Simulation summary

Calculations on the cleavage of the Si–O bond in Si(C$_2$H$_5$)(CH$_3$)$_2$-OSiH$_3$ (a model cluster for a silylated oxide or low-k dielectric) by aqueous OH⁻ (3 additional explicit water molecules, 1 M etchant, associative mechanism) with r²SCAN-D4/SMD//B3LYP-D4 (remark: this method missed its lab check) yield a ΔG‡(25 °C, largest rise from reactants or any earlier minimum) of 72.2 kJ/mol and a log10 of the per-bond transition state theory rate in s⁻¹ at 25 °C in 1 M etchant of 0.1.
With r2SCAN meta-GGA, we obtain for an O atom (bonded to 2 In and 1 Ga; to 3 In and 1 Ga without the defect; 3.33 Å from the defect) at an O vacancy with one H 4.1 Å away (charge -1; as H on metal; the missing O was bonded to 3 In and 1 Ga; the metals nearest to the vacant site are In at 1.6 Å, In at 1.7 Å, In at 2.5 Å, In at 3.3 Å and In at 3.4 Å) in amorphous In-Ga-Zn oxide (In:Ga:Zn = 4:1:1) (remark: not checked against measurements; a learned potential made the glass; it may ionize in a larger cell; metals trap two of the electrons, and in HSE06 such forms are almost never as stable as charge +1; without the cell's charged background, about 0.2 eV higher per unit of positive charge; with the core hole its sign may differ) an initial-state contribution to the O 1s binding energy shift from the average over O atoms in the defect-free film of -0.28 eV and an initial-state O 1s core-level shift (CLS) from the same atom's binding energy in the pristine structure of -0.40 eV.
With LAK on r²SCAN geometries, we obtain for an O atom (bonded to 1 Ga and 3 Zn; 3.31 Å from the defect) at an O vacancy with one H 2.4 Å away (charge -1; as H on metal; the missing O was bonded to 2 Ga and 1 Zn; the metals nearest to the vacant site are Zn at 1.4 Å, Ga at 1.4 Å, Ga at 2.0 Å, Zn at 3.4 Å and Zn at 3.7 Å) in a-InGaZnO$_4$ model prepared by cooling at 3 K/ps (remark: such values missed their lab check; a learned potential made the glass; it may ionize in a larger cell; metals trap two of the electrons, and in HSE06 such forms are almost never as stable as charge +1) a ¹⁷O quadrupole coupling C_Q (eQV_zz/h) of -2.67 MHz.
With r2SCAN meta-GGA, we obtain for dissolved Ru in N$_5$Ta$_4$ in No. 87 (element-rich limits at μ$_i$ = μ$_i$(pure element) or where a vacancy formation energy reaches zero, other compounds neglected) (remark: not checked against measurements; this route is in doubt) an equilibrium E$_a$ for interstitial diffusion from the ground-state site, Ta-rich of 5.83 eV and an equilibrium E$_a$ for interstitial diffusion from the ground-state site, N-rich of 5.85 eV.
With GGA-PBEsol, we obtain for the Si adatom on Si-terminated C49 ZrSi2(110) (top atoms shifted to the lowest form found in the cut's own cell) (remark: the same calculation in r2SCAN missed its lab check on pure metals' adatoms; its lowest form is Si vacancy plus 2 × Si adatom; a lower path may exist; may not be converged with the cell's size; this form of the face wouldn't be stable in equilibrium) a migration energy barrier transverse to [001] of 1.69 eV, a hopping barrier across [001] measured from the deepest metastable state on the hop path of 1.11 eV and a saddle-point energy for hopping across [001], referenced to the unreconstructed defect of 1.37 eV.
Calculations on the reaction CH3CH2I* → C2H5* + I* on Ir(111) precovered with 1.9 (EtCp) per nm² (1.61 nm² cell) with harmonic transition-state theory on r²SCAN+rVV10//rev-vdW-DF2 (remark: the same calculation in rev-vdW-DF2 missed its lab check on clean surfaces' barriers; any barrier to entering the layer is left out; further bonds break past the saddle) yield a log10 γ (reaction probability per gas-phase collision with the surface, no blocking by the layer, 300 °C) of 0.0.
Calculations on vacancy-mediated migration of beryllium in ruthenium monoaluminide in No. 221 (at an Al lattice site with a paired Al vacancy, rich limits bounded by the pure elements or by spontaneously forming vacancies, no competing compounds included) with PBEsol on r²SCAN geometries (remark: the same calculation in r2SCAN missed its lab check; an upper bound; the vacancy wasn't relaxed in its final electronic state; diffusion in real samples may be far faster) yield an activation energy of diffusion with equilibrium vacancies, Ru-rich of 5.60 eV and an activation energy of diffusion with equilibrium vacancies, Al-rich of 6.85 eV.
With HSE06 hybrid DFT, we obtain for a cadmium substitutional on aluminum in 2H-aluminium nitride (charge 0, spin 1/2, about C3v symmetry, nucleus: Cd with 4 N at 2.12 to 2.26 Å, part of the defect, 2.26 Å from the atom with the most spin) (remark: the isotropic part lacks core polarization) an A$_{iso}$(¹¹¹Cd) of 431 MHz and a b(¹¹¹Cd) [A∥ = a + 2b] of -57.0 MHz.
Calculations on a fluorine substitutional on oxygen complexed with a hafnium substitutional on lanthanum in hexagonal lanthanum sesquioxide (charge -1, spin 1/2, on the O site with 6 La at a mean 2.73 Å, about C1 symmetry, nucleus: F with 5 La at 2.59 to 2.95 Å and 2 O at 2.92 to 2.97 Å, part of the defect, 2.76 Å from the atom with the most spin) with r²SCAN on HSE06 geometries (remark: the cell is far too small for this state) yield a local spin population from Voronoi analysis of 0.002 electrons.
Calculations on N on C's site in C in Fd-3m (net spin 0 μB at charge +1 and 1 μB at charge 0) with DD-r²SCAN (remark: such values missed their lab check) yield an E$_{em}$^vert (e⁻ capture, initial q = +1) of 0.73 eV, a vertical absorption energy for exciting an electron from the defect at charge 0 to the conduction band of 3.51 eV, a photon energy of vertical emission on hole capture at charge 0, if radiative of 2.07 eV and a vertical valence-band-to-defect transition energy, initial charge +1 of 4.85 eV.
With r²SCAN+rVV10, we obtain for AlN in the wurtzite structure with 25% Mg and 25% Hf cation substitution and sequential dopant filling of adjacent basal planes (supercell of Al$_{24}$Mg$_{12}$Hf$_{12}$N$_{48}$, σ$_{ij}$ = 0 for all components) an average Born dynamical charge of N transverse to the c axis of -2.67 e and an average Born effective charge of N along the c axis of -2.77 e.
With r²SCAN+rVV10, we obtain for the etch step *NH + HF(g) → F (on 1 Ga) + *NH-H (HF splitting its H-F bond) on GaN(10-10), with one OH on each top Ga and one H on each top N (0.99 nm² cell) (remark: not checked against measurements) a binding energy of the reactant to the surface (negative if bound) of -0.87 eV and a reaction energy from separated reactants to product of 0.64 eV.
With rev-vdW-DF2, we obtain for SiHCl$_3$ adsorbed on the silicon-terminated (112) face of tetragonal WSi$_2$ already covered with 12.9 oxygen atoms per square nanometer (1.24 nm² of surface per periodic cell) (remark: the surface itself rearranges; may include a further rebuilding of the surface) a total net Bader charge summed over the adsorbate atoms of 0.03 e, a Δφ on adsorption of -0.30 eV and a highest harmonic wavenumber of the adsorbate of 2255 cm-1.
With r2SCAN meta-GGA, we obtain for Li segregated at the Σ5 (210)[001] symmetric tilt grain boundary in bcc Mo (Mo substitutional site, 0.3 Å off the boundary plane, 1 solute/0.89 nm²) (remark: this method missed its lab check) a segregation energy relative to a substitutional site in bulk Mo (negative = favorable segregation) of -0.56 eV.
Calculations on the reaction Ta(N(CH3)2)2* → Ta(N(CH3)2)* + N(CH3)2* on Al-terminated Al3Ta(110) precovered with 17.2 Al per nm² (1.4 nm² of surface per periodic cell) with r²SCAN+rVV10//rev-vdW-DF2 (remark: the same calculation in rev-vdW-DF2 missed its lab check on clean surfaces' barriers; a lower path, on which other bonds change too, may exist) yield an activation energy from the adsorbed reactant of 0.99 eV.
Calculations on the band of the Al-F stretch of F bonded to Al (one mode per cell) at the reacting site after the step MoF6 → MoF5* + F* on clean α-Al$_2$O$_3$(0001) surface (cell covering 1.4 square nanometres) with GGA-PBEsol (remark: not checked against measurements; the product may have lower forms; rough, from few k-points) yield an integrated IR absorption intensity per cell, summed over both in-plane polarisations of 33 km/mol.
Calculations on the etch step (*N)Si(OH)3 + H2O(g) → *NH + Si(OH)4(g) (H2O breaking the last Si-N back bond; once the site has reacted with 2 H2O) on amorphous Si3N4 with 4.3 NH2 and 4.3 NH per nm² (at the Si that starts bonded to O at 1.63, O at 1.64, O at 1.64 and N at 1.71 Å, whose 1.71 Å bond breaks, 1.16 nm² cell) with r²SCAN+rVV10 (remark: its edge-sharing tetrahedra may be unusually reactive; one patch of a glass that a learned potential made; one site of one small amorphous model; the surface is metastable, as it has a lower form) yield an interatomic distance between the newly bonded N and H atoms in the product of 1.01 Å.
Calculations on the gas-phase dissociation Zr(NMe2)(OH)⁺ → Zr(OH) + NMe2⁺ (rearranged) with ωB97M-V//ωB97X-D3(BJ) (remark: not checked against measurements) yield a dissociation energy at 0 K of 3.77 eV.
With PBEsol on r²SCAN geometries, we obtain for a neutral osmium vacancy defect in AlOs in No. 221 (element-rich limits at μ$_i$ = μ$_i$(pure element) or where a vacancy formation energy reaches zero, other compounds neglected) (remark: not checked against measurements) an E$_f$ (Os-rich) of 1.39 eV and an E$_f$ (Al-rich) of 0.69 eV.
Calculations on the band of the antisymmetric deformation of CH3 bonded to N (11 modes per cell) at the reacting site after the step Mg-O-H* + Hf(NMe2)4 → Mg-O-Hf(NMe2)3* + HNMe2 (earlier: MgCp2 binds at O-H and loses Cp as CpH, then H2O replaces the grafted group's Cp with OH, releasing CpH) on low-cristobalite SiO$_2$(101) (single-silanol coverage: 4.9 nm⁻²) (cell covering 1.6 square nanometres) with GGA-PBEsol (remark: not checked against measurements; the product may have lower forms; rough, from few k-points) yield an integrated IR absorption intensity per cell, summed over both in-plane polarisations of 75 km/mol.
With HSE06 on r²SCAN geometries, we obtain for an O atom (bonded to 3 Ga; 3.82 Å from the defect) at interstitial H (charge +1; as a hydroxyl; nearest metals Zn at 2.2 Å, Ga at 2.3 Å, Zn at 2.4 Å, Zn at 2.6 Å and Ga at 2.6 Å) in non-crystalline Ga-Zn oxide of metal composition Ga:Zn = 1:1 (remark: such values missed their lab check; a learned potential made the glass) a ¹⁷O quadrupole coupling C_Q (eQV_zz/h) of 6.06 MHz.
With HSE06 on r²SCAN geometries, we obtain for Re-substituted InGaZnO$_4$ (R3m, 11.1% of the In sublattice, 1.4×10²¹ cm⁻³) (ordered uncharged dopants in a crystal with separate gallium and zinc layers, r2SCAN-optimized lattice of the undoped material, spin-orbit effects ignored) (remark: not checked against measurements) a M$_{rms}$·V$_{cell}$ for dopant scattering of electrons (q = 0.73 Å⁻¹, states 1.51 eV from E$_c$) of 37 eV Å³.
With optB86b-vdW on r²SCAN geometries, we obtain for vacancy-mediated migration of zinc in platinum dialuminide in No. 225 (at an Al lattice site with a paired Al vacancy, rich limits bounded by the pure elements or by spontaneously forming vacancies, no competing compounds included) (remark: the same calculation in r2SCAN missed its lab check; diffusion in real samples may be far faster) an activation energy of diffusion with equilibrium vacancies, Pt-rich of 1.91 eV and an activation energy of diffusion with equilibrium vacancies, Al-rich of 3.23 eV.
With LAK ΔSCF on r²SCAN geometries, we obtain for a Ga atom (neighbours O at 1.84, 1.90 and 1.90 Å; H at 1.53 Å; nearest metal Ga at 3.00 Å; 1.53 Å from the defect) at interstitial H (charge -1; as H on metal; nearest metals Ga at 1.5 Å, Ga at 2.7 Å, Ga at 2.9 Å, In at 3.2 Å and Ga at 3.3 Å) in non-crystalline In-Ga oxide of metal composition In:Ga = 1:5 (remark: not checked against measurements; a learned potential made the glass; usually not the lowest form at this charge; includes a lasting rearrangement of the glass; without the cell's charged background, about 0.2 eV higher per unit of positive charge) a Ga 2p core-level shift (CLS) from the mean Ga binding energy in the pristine film of 0.11 eV.
With r²SCAN+rVV10 with HSE06 band edges + a hydrogenic model with r²SCAN's band mass, we obtain for Li on Bi's site in rhombohedral Bi2Te3 in R-3m (remark: spin-orbit coupling matters here, and is left out; this method missed its lab check) an acceptor level (-1/0) above E$_v$ of 0.00 eV, an acceptor level (-1/0) below E$_c$ of 0.84 eV, a double acceptor level (-2/-1) above E$_v$ of 0.00 eV and a double acceptor level (-2/-1) below E$_c$ of 0.84 eV.
Calculations on vanadium (V, which isn't a vacancy) on Zn's site in wurtzite ZnO in P63mc (charge +1, spin 1, about C3v symmetry, nucleus: V with 4 O at 1.91 to 1.92 Å, part of the defect and with the most spin) with HSE06 hybrid DFT (remark: not checked against measurements) yield a C$_Q$(⁵¹V) of 0.00 MHz.
Calculations on boron nitride in No. 186 (wurtzite, (0001)[1$\bar{1}$00] shear, all other stress components relaxed) with RPBE yield a shear stress based on instantaneous area at a shear strain γ of 1.4% of 4.53 GPa, a shear stress based on instantaneous area at a shear strain γ of 3.5% of 11.3 GPa, a shear stress based on instantaneous area at a shear strain γ of 7% of 22.3 GPa, a shear stress based on instantaneous area at a shear strain γ of 10.5% of 32.7 GPa, a shear stress based on instantaneous area at a shear strain γ of 14% of 42.4 GPa and a shear stress based on instantaneous area at a shear strain γ of 17.5% of 51.0 GPa.
Calculations on N on O's site with added H near the interface of amorphous Al2O3 on amorphous InGaZn4O7 (2.2 Å into the amorphous InGaZn4O7 from interface 1) with HSE06 hybrid DFT (remark: one site in one model; the passivant doesn't stay bonded at the defect; its depth differs with its charge; this method missed its lab check) yield a 14N isotropic hyperfine interaction at the main spin-bearing atom, charge state +2 of 20.4 MHz.
Calculations on one Fe adatom at the A step of Pd(111), the step with a square microfacet with RPBE (remark: the adatom is metastable, as it's lower once it enters or rearranges the surface; the slab's magnetism may be an artefact) yield an energy change on moving from the terrace to the foot of the step of -0.865 eV.
With HSE06 hybrid DFT, we obtain for Be on In's site next to S on P's site in zinc-blende InP in F-43m (in its lowest form at each charge) a P$_{min}$ (q = 0), lowest principal value of the elastic dipole tensor P$_{ij}$ (P > 0 for expansion) of -10.6 eV, a middle principal value of the elastic dipole tensor P$_{ij}$ at q = 0 (positive = expands the crystal) of -10.6 eV and a largest principal value of the elastic dipole tensor in charge state 0 (positive for lattice expansion) of -9.7 eV.
Calculations on Zr-N scission by H$_3$PO$_4$ at an oxidized Zr nitride surface (aqueous, cluster model Zr(OH)$_3$-NHZr(OH)$_3$) (extra explicit waters: 3, etchant: 1 M, path: new group binds to the metal first) with ωB97M-V/SMD//B3LYP-D4 (remark: this method missed its lab check; includes the metal's uptake of water; the metal may hold too few waters; forms with a further bridge, which can be much lower, were left out) yield a Gibbs free energy of TS2 (Zr–N bond cleavage) relative to the separated reactants at 25 °C of -148.1 kJ/mol.
Calculations on a lithium substitutional on gallium complexed with a zirconium substitutional on gallium in monoclinic gallium sesquioxide (charge 0, spin 1/2, on the Ga site with 4 O at a mean 1.84 Å and the Ga site with 6 O at a mean 2.00 Å, about C1 symmetry, nucleus: Ga with 4 O at 1.83 to 1.86 Å, 3.29 Å from the atom with the most spin) with r²SCAN on HSE06 geometries yield a ⁶⁹Ga quadrupole coupling constant of 16.6 MHz and a local spin population from Voronoi analysis of -0.002 electrons.